Compound	System	Method	Remark	Result
isolated system of one neutral beryllium atom and one neutral nickel atom	lowest-energy spin-unrestricted solution found	scalar-relativistic ωB97M-V	unlike r2SCAN's	net number of unpaired electrons at 0.5 Å 0.00; net number of unpaired electrons at 0.6 Å 0.00
isolated system of one neutral potassium atom and one neutral lead atom	lowest-energy spin-unrestricted solution found	scalar-relativistic MP2	less sure, as one determinant describes the pair poorly; unlike r2SCAN's	net number of unpaired electrons at 0.5 Å 1
isolated system of one neutral carbon atom and one neutral strontium atom	lowest-energy spin-unrestricted solution found	scalar-relativistic r2SCAN	spin-contaminated, so the true ground state's may differ	net number of unpaired electrons at 0.4 Å 0.00
isolated system of one neutral rhodium atom and one neutral rhenium atom	lowest-energy spin-unrestricted solution found	scalar-relativistic r2SCAN	-	net number of unpaired electrons at 1.6 Å 2; net number of unpaired electrons at 1.8 Å 4
isolated system of one neutral niobium atom and one neutral tantalum atom	lowest-energy spin-unrestricted solution found	scalar-relativistic MP2	unlike r2SCAN's	net number of unpaired electrons at 1.6 Å 0.00; net number of unpaired electrons at 1.8 Å 0.00
isolated system of one neutral calcium atom and one neutral tin atom	lowest-energy spin-unrestricted solution found	scalar-relativistic LDA	unlike r2SCAN's	net number of unpaired electrons at 0.6 Å 2; net number of unpaired electrons at 2 Å 0.00
an isolated pair of neutral B and Ca atoms	lowest electronic state found, spin-unrestricted	scalar-relativistic Hartree-Fock	unlike r2SCAN's	net number of unpaired electrons at 0.1 Å 5
isolated system of one neutral calcium atom and one neutral rubidium atom	lowest-energy spin-unrestricted solution found	scalar-relativistic LDA	unlike r2SCAN's	net number of unpaired electrons at 1 Å 1
isolated system of one neutral cobalt atom and one neutral selenium atom	lowest-energy spin-unrestricted solution found	scalar-relativistic ωB97M-V	unlike r2SCAN's	net number of unpaired electrons at 0.4 Å 1; net number of unpaired electrons at 1 Å 1
isolated system of one neutral scandium atom and one neutral gold atom	lowest-energy spin-unrestricted solution found	scalar-relativistic r2SCAN	-	net number of unpaired electrons at 1.3 Å 2; net number of unpaired electrons at 1.4 Å 2; net number of unpaired electrons at 1.5 Å 2; net number of unpaired electrons at 1.6 Å 2; net number of unpaired electrons at 1.8 Å 2; net number of unpaired electrons at 2 Å 2
isolated system of one neutral strontium atom and one neutral mercury atom	lowest-energy spin-unrestricted solution found	scalar-relativistic MP2	unlike r2SCAN's	net number of unpaired electrons at 0.6 Å 2; net number of unpaired electrons at 2.4 Å 0.00
an isolated pair of neutral P and Cl atoms	lowest electronic state found, spin-unrestricted	scalar-relativistic r2SCAN	-	net number of unpaired electrons at 1.5 Å 2; net number of unpaired electrons at 1.6 Å 2; net number of unpaired electrons at 1.8 Å 2
an isolated pair of neutral Sc and Pt atoms	lowest electronic state found, spin-unrestricted	scalar-relativistic r2SCAN	-	net number of unpaired electrons at 0.3 Å 5; net number of unpaired electrons at 0.35 Å 1; net number of unpaired electrons at 0.4 Å 1; net number of unpaired electrons at 0.45 Å 1; net number of unpaired electrons at 0.5 Å 3; net number of unpaired electrons at 0.6 Å 3
isolated system of one neutral indium atom and one neutral iridium atom	lowest-energy spin-unrestricted solution found	scalar-relativistic r2SCAN	-	net number of unpaired electrons at 1.1 Å 0.00; net number of unpaired electrons at 1.2 Å 0.00; net number of unpaired electrons at 1.3 Å 0.00; net number of unpaired electrons at 1.4 Å 0.00; net number of unpaired electrons at 1.5 Å 0.00; net number of unpaired electrons at 1.6 Å 0.00
isolated system of one neutral hydrogen atom and one neutral tin atom	lowest-energy spin-unrestricted solution found	scalar-relativistic Hartree-Fock	unlike r2SCAN's	net number of unpaired electrons at 0.9 Å 3
isolated system of one neutral yttrium atom and one neutral niobium atom	lowest-energy spin-unrestricted solution found	scalar-relativistic ωB97M-V	the basis may hold a barely bound electron too tightly; unlike r2SCAN's	net number of unpaired electrons at 0.35 Å 2
isolated system of one neutral germanium atom and one neutral indium atom	lowest-energy spin-unrestricted solution found	scalar-relativistic r2SCAN	-	net number of unpaired electrons at 0.3 Å 1; net number of unpaired electrons at 0.4 Å 1; net number of unpaired electrons at 0.5 Å 1; net number of unpaired electrons at 0.6 Å 1; net number of unpaired electrons at 0.7 Å 1; net number of unpaired electrons at 0.8 Å 1
free pair of neutral indium atoms	lowest-energy spin-unrestricted solution found	scalar-relativistic ωB97M-V	unlike r2SCAN's	net number of unpaired electrons at 0.5 Å 2
isolated system of one neutral nickel atom and one neutral bismuth atom	lowest-energy spin-unrestricted solution found	scalar-relativistic LDA	unlike r2SCAN's	net number of unpaired electrons at 0.35 Å 5; net number of unpaired electrons at 1.5 Å 1; net number of unpaired electrons at 2.2 Å 1
isolated system of one neutral chromium atom and one neutral barium atom	lowest-energy spin-unrestricted solution found	scalar-relativistic Hartree-Fock	unlike r2SCAN's	net number of unpaired electrons at 2.2 Å 6; net number of unpaired electrons at 2.4 Å 6; net number of unpaired electrons at 2.6 Å 6
isolated system of one neutral strontium atom and one neutral osmium atom	lowest-energy spin-unrestricted solution found	scalar-relativistic LDA	unlike r2SCAN's	net number of unpaired electrons at 1.8 Å 0.00
isolated system of one neutral aluminum atom and one neutral tellurium atom	lowest-energy spin-unrestricted solution found	scalar-relativistic r2SCAN	-	net number of unpaired electrons at 2 Å 1; net number of unpaired electrons at 2.2 Å 1
isolated system of one neutral oxygen atom and one neutral hafnium atom	lowest-energy spin-unrestricted solution found	scalar-relativistic ωB97M-V	unlike r2SCAN's	net number of unpaired electrons at 0.4 Å 0.00; net number of unpaired electrons at 0.6 Å 2; net number of unpaired electrons at 0.7 Å 2; net number of unpaired electrons at 0.8 Å 2; net number of unpaired electrons at 1 Å 0.00
isolated system of one neutral manganese atom and one neutral cobalt atom	lowest-energy spin-unrestricted solution found	scalar-relativistic LDA	unlike r2SCAN's	net number of unpaired electrons at 0.25 Å 2; net number of unpaired electrons at 1.2 Å 0.00; net number of unpaired electrons at 1.3 Å 0.00; net number of unpaired electrons at 1.8 Å 4
isolated system of one neutral aluminum atom and one neutral tin atom	lowest-energy spin-unrestricted solution found	scalar-relativistic r2SCAN	-	net number of unpaired electrons at 0.2 Å 1; net number of unpaired electrons at 0.25 Å 1; net number of unpaired electrons at 0.3 Å 3; net number of unpaired electrons at 0.35 Å 1; net number of unpaired electrons at 0.45 Å 1; net number of unpaired electrons at 0.5 Å 1
an isolated pair of neutral V and I atoms	lowest electronic state found, spin-unrestricted	scalar-relativistic Hartree-Fock	unlike r2SCAN's	net number of unpaired electrons at 0.3 Å 2; net number of unpaired electrons at 0.35 Å 2; net number of unpaired electrons at 1 Å 4; net number of unpaired electrons at 1.2 Å 6; net number of unpaired electrons at 1.4 Å 6
an isolated pair of neutral Ti and Ni atoms	lowest electronic state found, spin-unrestricted	scalar-relativistic r2SCAN	-	net number of unpaired electrons at 0.2 Å 4; net number of unpaired electrons at 0.4 Å 0.00; net number of unpaired electrons at 0.45 Å 2; net number of unpaired electrons at 0.5 Å 2; net number of unpaired electrons at 0.6 Å 2; net number of unpaired electrons at 0.7 Å 2
isolated system of one neutral helium atom and one neutral germanium atom	lowest-energy spin-unrestricted solution found	scalar-relativistic r2SCAN	-	net number of unpaired electrons at 0.3 Å 2; net number of unpaired electrons at 0.35 Å 2; net number of unpaired electrons at 0.4 Å 2; net number of unpaired electrons at 0.45 Å 2; net number of unpaired electrons at 0.5 Å 2; net number of unpaired electrons at 0.6 Å 2
isolated system of one neutral cesium atom and one neutral tantalum atom	lowest-energy spin-unrestricted solution found	scalar-relativistic MP2	unlike r2SCAN's	net number of unpaired electrons at 1.3 Å 0.00; net number of unpaired electrons at 2.4 Å 4
isolated system of one neutral palladium atom and one neutral cadmium atom	lowest-energy spin-unrestricted solution found	scalar-relativistic r2SCAN	-	net number of unpaired electrons at 1.6 Å 0.00; net number of unpaired electrons at 1.8 Å 0.00; net number of unpaired electrons at 2 Å 0.00; net number of unpaired electrons at 2.2 Å 0.00; net number of unpaired electrons at 2.4 Å 0.00
isolated system of one neutral strontium atom and one neutral molybdenum atom	lowest-energy spin-unrestricted solution found	scalar-relativistic r2SCAN	the basis may hold a barely bound electron too tightly; spin-contaminated, so the true ground state's may differ	net number of unpaired electrons at 0.35 Å 0.00
isolated system of one neutral palladium atom and one neutral tellurium atom	lowest-energy spin-unrestricted solution found	scalar-relativistic r2SCAN	-	net number of unpaired electrons at 1.5 Å 2; net number of unpaired electrons at 1.6 Å 2; net number of unpaired electrons at 1.8 Å 2; net number of unpaired electrons at 2 Å 2; net number of unpaired electrons at 2.2 Å 2